First-principles data

At the r2SCAN with HSE06 band edges level, a copper-on-germanium substitution (Cu_{Ge}) in GeSi3 (P-4m2, tetragonal) (ordered phase of the alloy) (remark: such peaks were too low in GaN; this method missed its lab check on levels) shows a peak photon energy emitted if hole capture by the -1 charge state is radiative of 0.35 eV.
At the r2SCAN with HSE06 band edges level, S on O's site in B-Ta2O5 (C2/c) (on the 4e site with 2 Ta neighbours at a mean 1.91 Å) (remark: such peaks were too low in GaN) shows a PL band maximum ħω_max for radiative capture of a CBM electron in charge state +1 of 1.83 eV.
At the r2SCAN with HSE06 band edges level, a copper-on-zirconium substitution (Cu_{Zr}) in hafnium zirconate (HfZrO4) (P-1, triclinic) (ordered phase of the alloy) (remark: such peaks were too low in GaN; this method missed its lab check on levels) shows a PL band maximum ħω_max for radiative capture of a CBM electron in charge state -1 of 2.50 eV.
According to r2SCAN with HSE06 band edges, an arsenic-on-magnesium substitution (As_{Mg}) in B1 magnesium monoxide (remark: an unsure finite-size correction; such peaks were too low in GaN) has a PL band maximum ħω_max for radiative capture of a CBM electron in charge state +3 of 1.70 eV.
According to r2SCAN with HSE06 band edges + a polaron self-interaction correction, a chlorine interstitial defect (Cl_{i}) in yttrium aluminum garnet (Y3Al5O12) (remark: a lower state may be missing; a charge may not be stable; the guest may have taken a host atom's site; such peaks were too low in GaN) has a PL band maximum ħω_max for radiative capture of a CBM electron in charge state 0 of 1.38 eV.
At the r2SCAN with HSE06 band edges level, Ir on Hf's site in HfO2 (Pca21) (remark: such peaks were too low in GaN) shows a PL band maximum ħω_max for radiative capture of a CBM electron in charge state 0 of 2.56 eV.
According to r2SCAN with HSE06 band edges, a tungsten-on-germanium substitution (W_{Ge}) in zinc-blende GeSi (remark: such peaks were too low in GaN) has a peak photon energy emitted if hole capture by the -1 charge state is radiative of 0.71 eV.
According to r2SCAN with HSE06 band edges, a molybdenum-on-aluminum substitution (Mo_{Al}) in CuAu-ordered AlAs2Ga (P-4m2, tetragonal) (ordered phase of the alloy) (remark: such peaks were too low in GaN) has a peak photon energy emitted if hole capture by the 0 charge state is radiative of 0.96 eV.
At the r2SCAN with HSE06 band edges level, an arsenic-on-zinc substitution (As_{Zn}) in MgO2Zn (Pmc21, orthorhombic) (ordered phase of the alloy) (remark: an unsure finite-size correction; such peaks were too low in GaN) shows a PL band maximum ħω_max for radiative capture of a CBM electron in charge state +3 of 0.95 eV.
At the r2SCAN with HSE06 band edges level, a molybdenum interstitial defect (Mo_{i}) in sinoite (disilicon dinitride oxide) (remark: a lower state may be missing; an unsure finite-size correction; such peaks were too low in GaN) shows a PL band maximum ħω_max for radiative capture of a CBM electron in charge state +2 of 2.39 eV.
According to r2SCAN with HSE06 band edges, an antimony-on-magnesium substitution (Sb_{Mg}) in rutile magnesium difluoride (P42/mnm, tetragonal) (remark: such peaks were too low in GaN) has a peak photon energy emitted if hole capture by the 0 charge state is radiative of 4.72 eV.
At the r2SCAN with HSE06 band edges level, a phosphorus-on-nitrogen substitution (P_{N}) in Al7InN8 (Cm, monoclinic) (chemically ordered alloy, 2a site, 4 Al neighbors, mean bond length 1.94 Å) (remark: such peaks were too low in GaN) shows a PL band maximum ħω_max for radiative capture of a CBM electron in charge state +1 of 2.75 eV.
According to r2SCAN with HSE06 band edges, a barium-on-carbon substitution (Ba_{C}) in 4H-carborundum (P63mc, hexagonal) (Wyckoff 2b site, 4-fold coordinated by Si, mean neighbour distance 1.88 Å) (remark: a charge may not be stable; such peaks were too low in GaN) has a peak photon energy emitted if hole capture by the +1 charge state is radiative of 1.72 eV.
At the r2SCAN with HSE06 band edges + a polaron self-interaction correction level, a beryllium-on-aluminum substitution (Be_{Al}) in α-aluminium trifluoride (remark: such peaks were too low in GaN; this method missed its lab check on levels) shows a PL band maximum ħω_max for radiative capture of a CBM electron in charge state 0 of 4.66 eV.
At the r2SCAN+rVV10 with HSE06 band edges level, a tantalum interstitial defect (Ta_{i}) in hexagonal boron nitride (remark: a lower state may be missing; such peaks were too low in GaN) shows a peak photon energy emitted if hole capture by the 0 charge state is radiative of 2.51 eV.
According to r2SCAN with HSE06 band edges, a germanium-on-tantalum substitution (Ge_{Ta}) in LiNbO3-type lithium metatantalate (remark: a charge may not be stable; such peaks were too low in GaN; this method missed its lab check on levels) has a PL band maximum ħω_max for radiative capture of a CBM electron in charge state 0 of 3.26 eV.
At the r2SCAN with HSE06 band edges + a polaron self-interaction correction level, a boron-on-zirconium substitution (B_{Zr}) in monoclinic zirconium(IV) oxide (remark: such peaks were too low in GaN; this method missed its lab check on levels) shows a PL band maximum ħω_max for radiative capture of a CBM electron in charge state 0 of 2.94 eV.
At the r2SCAN with HSE06 band edges level, Zr on Ga's site in zinc-blende GaAs (F-43m) (remark: such peaks were too low in GaN; this method missed its lab check on levels) shows a peak photon energy emitted if hole capture by the 0 charge state is radiative of 0.96 eV.
At the r2SCAN with HSE06 band edges level, a chlorine interstitial defect (Cl_{i}) in α-aluminum(III) oxide (remark: a lower state may be missing; the guest may have taken a host atom's site; such peaks were too low in GaN) shows a PL band maximum ħω_max for radiative capture of a CBM electron in charge state 0 of 1.87 eV.
At the r2SCAN+rVV10 with HSE06 band edges level, a chromium-on-germanium substitution (Cr_{Ge}) in α-germanium(II) telluride (R3m, rhombohedral) (remark: such peaks were too low in GaN; this method missed its lab check on levels) shows a peak photon energy emitted if hole capture by the -1 charge state is radiative of 0.40 eV.
According to r2SCAN with HSE06 band edges, As on Nb's site in B-Nb2O5 (C2/c) (remark: such peaks were too low in GaN) has a peak photon energy emitted if hole capture by the -2 charge state is radiative of 1.94 eV.
At the r2SCAN with HSE06 band edges level, interstitial P in tetragonal PbTiO3 (P4mm) (remark: a lower state may be missing; an unsure finite-size correction; a charge may not be stable; such peaks were too low in GaN) shows a PL band maximum ħω_max for radiative capture of a CBM electron in charge state +4 of 0.82 eV.
At the r2SCAN with HSE06 band edges level, a hydrogen-on-nitrogen substitution (H_{N}) in hexagonal gallium mononitride (remark: such peaks were too low in GaN) shows a peak photon energy emitted if hole capture by the 0 charge state is radiative of 1.08 eV.
According to r2SCAN with HSE06 band edges, an yttrium-on-boron substitution (Y_{B}) in zinc-blende boron monophosphide (remark: such peaks were too low in GaN) has a PL band maximum ħω_max for radiative capture of a CBM electron in charge state +1 of 0.85 eV.
At the r2SCAN with HSE06 band edges level, a ruthenium interstitial defect (Ru_{i}) in rutile germanium(IV) oxide (remark: a lower state may be missing; an unsure finite-size correction; such peaks were too low in GaN) shows a PL band maximum ħω_max for radiative capture of a CBM electron in charge state +3 of 1.59 eV.
According to r2SCAN with HSE06 band edges, a phosphorus-on-carbon substitution (P_{C}) in tetraboron carbide (B4C) (Cm, monoclinic) (Wyckoff 2a site, 6-fold coordinated by B, mean neighbour distance 1.74 Å) (remark: such peaks were too low in GaN; this method missed its lab check on levels) has a peak photon energy emitted if hole capture by the -1 charge state is radiative of 2.14 eV.
At the r2SCAN+rVV10 with HSE06 band edges level, Fe on Mo's site in 3R-MoS2 (R3m) (remark: such peaks were too low in GaN; this method missed its lab check on levels) shows a PL band maximum ħω_max for radiative capture of a CBM electron in charge state 0 of 0.68 eV.
At the r2SCAN with HSE06 band edges level, a titanium interstitial defect (Ti_{i}) in beta-moly disilicide (remark: an unsure finite-size correction; a lower state may be missing; such peaks were too low in GaN; this method missed its lab check on levels) shows a peak photon energy emitted if hole capture by the +1 charge state is radiative of 0.19 eV.
According to r2SCAN with HSE06 band edges, P on Ca's site in CaF2 (Fm-3m) (remark: such peaks were too low in GaN) has a peak photon energy emitted if hole capture by the 0 charge state is radiative of 2.95 eV.
At the r2SCAN with HSE06 band edges level, Ge on Si's site in α-quartz SiO2 (P3221) (remark: an unsure finite-size correction; such peaks were too low in GaN) shows a peak photon energy emitted if hole capture by the -2 charge state is radiative of 3.63 eV.
According to r2SCAN with HSE06 band edges, an arsenic-on-copper substitution (As_{Cu}) in cuprite (red copper oxide) (remark: a charge may not be stable; such peaks were too low in GaN) has a peak photon energy emitted if hole capture by the -1 charge state is radiative of 0.99 eV.
According to r2SCAN with HSE06 band edges, a cobalt interstitial defect (Co_{i}) in FeSi-type ruthenium monosilicide (P213, cubic) (remark: an unsure finite-size correction; a lower state may be missing; a charge may not be stable; such peaks were too low in GaN; this method missed its lab check on levels) has a peak photon energy emitted if hole capture by the 0 charge state is radiative of 0.43 eV.